Simulation summary

α-cristobalite SiO2(101) surface with a single-silanol density of 4.9 nm⁻², reaction O-SnCl* + Sb(SiMe3)3 → O-Sn(Sb(SiMe3)2)* + SiMe3Cl (ligand swap with a co-reactant; following O-H* + SnCl2 → O-SnCl* + HCl; the grafted Sn is bonded to one O and one OH of the surface), 1.63 nm² supercell | transition-state theory on rev-vdW-DF2//r2SCAN+rVV10 (remark: not checked against measurements) | lg(k/s⁻¹), adsorbed state → TS, at 100 °C: -4.6 | lg(k/s⁻¹), adsorbed state → TS, at 200 °C: -1.0 | lg(k/s⁻¹), adsorbed state → TS, at 300 °C: 1.3 | lg(k/s⁻¹), adsorbed state → TS, at 400 °C: 3.0
hydroxylated anatase-phase TiO2 (001), terminal OH site density 4.7 per nm², reaction O-Ti(OiPr)3* → O-Ti(OH)(OiPr)2* + MeCH=CH2 (alkene elimination; following O-H* + Ti(OiPr)4 → O-Ti(OiPr)3* + iPrOH; the grafted Ti is bonded to one O and one OH of the surface), 1.28 nm² supercell | transition-state theory on r2SCAN+rVV10 (remark: not checked against measurements; the forward barrier counts from a state in which a bond has already changed) | log10 k (s⁻¹) for barrier crossing starting from an intermediate, 100 °C: -9.6 | log10 k (s⁻¹) for barrier crossing starting from an intermediate, 200 °C: -4.8 | log10 k (s⁻¹) for barrier crossing starting from an intermediate, 300 °C: -1.6 | log10 k (s⁻¹) for barrier crossing starting from an intermediate, 400 °C: 0.7
clean Ge(001)-(2×1), reaction GeH3C4H9(g) → GeH2C4H9* + H* (dissociative adsorption) at neighbouring atoms of two dimers in one row (bare Ge and bare Ge), 2.56 nm² supercell | transition-state theory on HSE06-D3(BJ)//r2SCAN+rVV10 (remark: r2SCAN+rVV10 missed its lab check on barriers; a state with two lone dangling bonds may have a lower, spin-polarized form) | lg(k/s⁻¹), adsorbed state → TS, at 300 °C: 6.7 | lg(k/s⁻¹), adsorbed state → TS, at 400 °C: 7.5 | lg(k/s⁻¹), adsorbed state → TS, at 500 °C: 8.1
hydroxylated monoclinic HfO2(-111), with 2.3 terminal OH, 2.3 bridging OH and 2.3 H2O per nm², reaction O-H* + AlCl3 → O-AlCl2* + HCl (first ligand exchange), 1.31 nm² cell | transition-state theory on r2SCAN+rVV10 (remark: this method missed its lab check on barriers; other bonds change too; the products lie above the transition state) | log10(kf/s⁻¹) at 100 °C starting from the adsorbed pre-reaction complex: 4.9 | log10(kf/s⁻¹) at 200 °C starting from the adsorbed pre-reaction complex: 6.6 | log10(kf/s⁻¹) at 300 °C starting from the adsorbed pre-reaction complex: 7.7 | log10(kf/s⁻¹) at 400 °C starting from the adsorbed pre-reaction complex: 8.4
otherwise H-terminated Si(111), reaction Si3H8(g) → SiH(SiH3)2* + H* (dissociative adsorption) at two neighbouring top atoms (bare Si and bare Si), 1.15 nm² supercell | transition-state theory on r2SCAN+rVV10 (remark: this method missed its lab check on barriers; a lower path may exist) | lg(k/s⁻¹), adsorbed state → TS, at 800 °C: 12.3 | lg(k/s⁻¹), adsorbed state → TS, at 1000 °C: 12.3
otherwise clean InN(11-20) surface, reaction NH2* → NH* + H* (decomposition of an adsorbed fragment; the group's H moves to a surface N atom that is three or more bonds from its site, and its N atom bonds to a surface In atom that is two bonds from its site) at two bonded surface atoms (In-NH2 and N-H), 1.40 nm² supercell | transition-state theory on rev-vdW-DF2//r2SCAN+rVV10 (remark: r2SCAN+rVV10 missed its lab check on barriers) | common logarithm of the reaction rate constant over the barrier (s⁻¹) at T = 400 °C: 5.8 | common logarithm of the reaction rate constant over the barrier (s⁻¹) at T = 550 °C: 6.9 | common logarithm of the reaction rate constant over the barrier (s⁻¹) at T = 700 °C: 7.7
β-Si3N4(0001) with 6.0 NH2 and 6.0 NH per nm², etch step (*N)2(*NH)Si(SH) + HCl(g) → (*N)2(*NH)SiCl + H2S(g) (HCl replacing SH), 1.50 nm² cell | transition-state theory on RPBE//r2SCAN+rVV10 (remark: r2SCAN+rVV10 missed its lab check on barriers; a higher saddle may lie on the way; a lower path may exist; a proton is already shared or passed in the adsorbed state; the saddle may be that of another motion) | log₁₀[k(25 °C)/s⁻¹] for reaction from the adsorbed complex: -14.2 | log₁₀[k(250 °C)/s⁻¹] for reaction from the adsorbed complex: -2.0 | log₁₀[k(600 °C)/s⁻¹] for reaction from the adsorbed complex: 4.6
OH-on-Ga, H-on-As terminated GaAs(110) at one adsorbate per top atom, etch step *Ga + *OH + HCl(g) → *Ga-Cl + H2O(g) (HCl turning OH into H2O), 1.35 nm² supercell | transition-state theory on RPBE//r2SCAN+rVV10 (remark: not checked against measurements; a higher saddle may lie on the way; the saddle covers only a later part of the step; the surface is metastable, as it has a lower form) | log10 of the rate constant in reciprocal seconds for surmounting the barrier from the start of the path, at 25 °C: 8.1 | log10 of the rate constant in reciprocal seconds for surmounting the barrier from the start of the path, at 250 °C: 10.1
hydroxylated wurtzite ZnO(0001), with 5.6 bridging OH per nm², reaction O-H* + O-Zn(OH)* → (O)2Zn* + H2O (condensation; following O-H* + ZnMe2 → O-ZnMe* + CH4 and then O-ZnMe* + H2O → O-Zn(OH)* + CH4; the grafted Zn is bonded to one O and one OH of the surface), 1.08 nm² cell | transition-state theory on HSE06-D3(BJ)//r2SCAN+rVV10 (remark: not checked against measurements; may be largely strain; the polar slab has an unscreened field; the products lie above the transition state) | common logarithm of the reaction rate constant over the barrier (s⁻¹) at T = 100 °C: -4.0 | common logarithm of the reaction rate constant over the barrier (s⁻¹) at T = 200 °C: -0.5 | common logarithm of the reaction rate constant over the barrier (s⁻¹) at T = 300 °C: 1.7 | common logarithm of the reaction rate constant over the barrier (s⁻¹) at T = 400 °C: 3.2
a-Al2O3 surface, F surface density 7.2 nm⁻², ligand transfer F* + Al(C2H5)3 → C2H5* + AlF(C2H5)2, which hands C2H5 to a top Al atom (originally bonded to 2 O and 2 F), 1.11 nm² supercell | transition-state theory on ωB97M-V//r2SCAN+rVV10 (remark: r2SCAN+rVV10 missed its lab check on barriers; a higher saddle may lie on the way; one patch of a glass that a learned potential made; the products lie above the transition state; the surface is metastable, as it has a lower form) | log10 of the rate coefficient in s⁻¹ for crossing the activation barrier from the adsorbed state, 150 °C: 5.4 | log10 of the rate coefficient in s⁻¹ for crossing the activation barrier from the adsorbed state, 250 °C: 6.7 | log10 of the rate coefficient in s⁻¹ for crossing the activation barrier from the adsorbed state, 350 °C: 7.6
otherwise clean Si0.5Ge0.5(001)-2×1, strained to the lattice of Si (−2.0%), reaction SiHCl* → SiCl* + H* (decomposition of an adsorbed fragment; the group's H moves to a surface Si atom that is two bonds from its site) bridging the two atoms of one dimer (Si and Si), 2.36 nm² cell | transition-state theory on RPBE//r2SCAN+rVV10 (remark: r2SCAN+rVV10 missed its lab check on barriers; one random arrangement of the alloy) | common logarithm of the reaction rate constant over the barrier (s⁻¹) at T = 400 °C: 5.2 | common logarithm of the reaction rate constant over the barrier (s⁻¹) at T = 600 °C: 7.0 | common logarithm of the reaction rate constant over the barrier (s⁻¹) at T = 800 °C: 8.2 | common logarithm of the reaction rate constant over the barrier (s⁻¹) at T = 1000 °C: 9.0
clean AlN(10-10) surface, reaction AlCl3(g) → AlCl2* + Cl* (dissociative adsorption; AlCl2 goes to the N atom and Cl to the Al atom) at two top atoms that face each other across a trough (bare Al and bare N), cell area 1.23 nm² | transition-state theory on r2SCAN+rVV10 (remark: this method missed its lab check on barriers) | log10(kf/s⁻¹) at 1100 °C starting from the adsorbed pre-reaction complex: 12.0 | log10(kf/s⁻¹) at 1350 °C starting from the adsorbed pre-reaction complex: 12.1 | log10(kf/s⁻¹) at 1600 °C starting from the adsorbed pre-reaction complex: 12.2
amorphous Si2N2O with 1.7 NH2, 3.4 OH and 3.4 NH per nm², etch step (*NH)2(*O)Si(OH) + HF(g) + NH3(g) → (*NH)(*O)SiF(OH) + *NH2 + NH3(g) (HF breaking the Si-N back bond, with NH3 as the proton's relay), at the Si that starts bonded to O at 1.62, O at 1.66, N at 1.70 and N at 1.73 Å, whose 1.73 Å bond breaks, 1.18 nm² cell | transition-state theory on r2SCAN+rVV10 (remark: this method missed its lab check on barriers; a higher saddle may lie on the way; a proton is already shared or passed in the adsorbed state; its edge-sharing tetrahedra may be unusually reactive; one patch of a glass that a learned potential made; one site of one small amorphous model; the surface is metastable, as it has a lower form) | log₁₀[k(25 °C)/s⁻¹] for reaction from the adsorbed complex: -7.6 | log₁₀[k(250 °C)/s⁻¹] for reaction from the adsorbed complex: 1.2 | log₁₀[k(600 °C)/s⁻¹] for reaction from the adsorbed complex: 5.9
otherwise clean GaSb(110) surface, reaction Cl* + H* → HCl(g) (recombinative desorption) at two bonded surface atoms (Ga-Cl and Sb-H), 1.58 nm² supercell | transition-state theory on RPBE//r2SCAN+rVV10 (remark: r2SCAN+rVV10 missed its lab check on barriers) | common logarithm of the reaction rate constant over the barrier (s⁻¹) at T = 400 °C: 5.2 | common logarithm of the reaction rate constant over the barrier (s⁻¹) at T = 550 °C: 6.7 | common logarithm of the reaction rate constant over the barrier (s⁻¹) at T = 700 °C: 7.7
(110) surface of tantalum carrying 0.8 Cl per nm² on the terrace, etch step *TaCl + *Cl → TaCl2(g) (the Ta is an adatom, and takes Cl from the terrace), 1.23 nm² supercell | transition-state theory on rev-vdW-DF2//r2SCAN+rVV10 (remark: not checked against measurements; a higher saddle may lie on the way; its electronic state is in doubt; the products lie above the transition state) | log10(k [s⁻¹]) of the activated step at 25 °C: 8.4 | log10(k [s⁻¹]) of the activated step at 250 °C: 10.2 | log10(k [s⁻¹]) of the activated step at 600 °C: 11.1
hydrogen-terminated diamond(111), with every top C atom carrying one hydrogen atom, reaction C-H* + ZnEt2 → C-ZnEt* + C2H6 (ligand exchange on a hydrogen-ended surface), 0.88 nm² supercell | transition-state theory on ωB97M-V//r2SCAN+rVV10 (remark: not checked against measurements) | lg(k/s⁻¹), adsorbed state → TS, at 300 °C: -12.4 | lg(k/s⁻¹), adsorbed state → TS, at 400 °C: -8.7